DFT results

NiTe, sheet; LDA (remark: doubtful); E<sub>vac</sub> − E<sub>F</sub>: 4.81 eV
Co<sub>2</sub>AsTe<sub>2</sub>, sheet, bilayer, one layer rotated by 180°, Te directly above Co; r2SCAN+D3(BJ); E<sub>vac</sub> − E<sub>F</sub>: 4.73 eV
HfBiTe, sheet, 2L, parallel, top-layer Te over bottom-layer Hf; N12-SX (remark: doubtful); E<sub>vac</sub> − E<sub>F</sub>: 4.45 eV
InSb<sub>2</sub>Te<sub>4</sub>, sheet, 2L, parallel, top-layer Te over bottom-layer Sb; optPBE-vdW; E<sub>vac</sub> − E<sub>F</sub>: 4.91 eV
TaNbCSe<sub>2</sub>, sheet; r2SCAN+D3(BJ) (remark: doubtful); E<sub>vac</sub> − E<sub>F</sub>: 5.15 eV
Mn<sub>2</sub>Ga<sub>2</sub>Se<sub>5</sub>, sheet, 2L, parallel, top-layer Se over bottom-layer Ga; BEEF-vdW; E<sub>vac</sub> − E<sub>F</sub>: 4.31 eV
InGaSSe<sub>2</sub>, sheet, bilayer, one layer rotated by 180°, Se directly above Ga; LDA (remark: doubtful: the k-mesh, or the interpolation on it, may be too coarse); E<sub>vac</sub> − E<sub>F</sub>: 4.51 eV
In<sub>2</sub>O, sheet, bilayer, 180° twist, In on top of In; r2SCAN+D4; E<sub>vac</sub> − E<sub>F</sub>: 4.23 eV
GeSb<sub>2</sub>Se<sub>4</sub>, sheet, 2L, parallel, top-layer Se over bottom-layer Ge; LDA (remark: doubtful: the k-mesh, or the interpolation on it, may be too coarse); E<sub>vac</sub> − E<sub>F</sub>: 5.74 eV
ZnSnO<sub>3</sub>, sheet; rev-vdW-DF2 (remark: doubtful); E<sub>vac</sub> − E<sub>F</sub>: 5.68 eV
Mn<sub>2</sub>SSe<sub>2</sub>, sheet, two monolayers in the same orientation, selenium above selenium; LDA; E<sub>vac</sub> − E<sub>F</sub>: 5.30 eV